{"compound": "yttrium scandium oxide (Y₇ScO₁₂)", "space_group": "C2/c", "method": "r2SCAN0", "calculated least direct gap [eV]": 6.61, "density [g/cm³]": 4.96, "energy above competing phases [meV/atom]": 15}
{"compound": "tin arsenide (Sn₄As₃)", "space_group": "R-3m", "method": "DFT-r2SCAN", "energy of formation [eV/atom]": -0.06}
{"compound": "lutetium molybdenum oxide (LuMoO₄)", "space_group": "P2/c", "method": "r2SCAN, with HSE06's ε∞", "static permittivity": 18.2}
{"compound": "X2-Sc2SiO5", "space_group": "C2/c", "system": "(10-1) surface", "method": "r2SCAN+rVV10", "surface energy [J/m2]": 1.19}
{"compound": "AuAl", "space_group": "Pnma", "method": "DFT-r2SCAN", "bulk modulus [GPa]": 116}
{"compound": "Ba3Ta2O8", "space_group": "I41/a", "method": "DFT-r2SCAN", "net moment [μB/atom]": 0.00}
{"compound": "wurtzite-stannite copper cadmium germanium sulfide", "method": "r2SCANh", "energy of formation [eV/atom]": -0.56}
{"compound": "lithium tantalum oxide (LiTa₃O₈)", "space_group": "P2₁/c", "method": "Boltzmann equation in r2SCAN", "share of the lattice thermal conductivity that is tunnelling between modes at 300 K by the Boltzmann equation in r2SCAN [%]": 16.91, "ratio of the lattice thermal conductivity in r2SCAN at 300 K in the best direction to that in the worst": 1.48, "lattice thermal conductivity in r2SCAN at 300 K in the worst direction [W/(m K)]": 2.68, "mean width of the phonons, as a share of their frequency, in r2SCAN at 300 K [%]": 2.8, "mean lattice thermal conductivity at 300 K by the Boltzmann equation in r2SCAN [W/(m K)]": 3.28}
{"compound": "Zn₂PN₃", "space_group": "Cmc2₁", "method": "DFT-r2SCAN", "density [g/cm³]": 5.40, "energy above competing phases [meV/atom]": -202, "cohesive energy [eV/atom]": 4.00}
{"compound": "GaCuTeS", "space_group": "Cc", "system": "temperature: 600, bands: hse06, carriers: electrons, doping: 19", "method": "perturbation theory (r2SCAN)", "electronic permittivity, as AMSET was given it": 9.7}
{"compound": "Cd₂GeSiAs₄", "space_group": "I-4", "method": "r2SCAN+rVV10", "volume [Å³/atom]": 24.3}
{"compound": "monoclinic gallium(III) selenide", "experiment": "Ga2Se3 (phase not stated): thermal conductivity 0.5 W/(m K) (298 K)", "method": "Boltzmann equation in r2SCAN", "share of the lattice thermal conductivity that is tunnelling between modes at 300 K by the Boltzmann equation in r2SCAN [%]": 2.00, "ratio of the best direction's lattice thermal conductivity to the worst's at 300 K by the Boltzmann equation in r2SCAN": 1.45, "lattice thermal conductivity in its worst direction at 300 K by the Boltzmann equation in r2SCAN [W/(m K)]": 4.42, "mean width of the phonons, as a share of their frequency, at 300 K by the Boltzmann equation in r2SCAN [%]": 1.00, "mean lattice thermal conductivity in r2SCAN at 300 K [W/(m K)]": 5.3}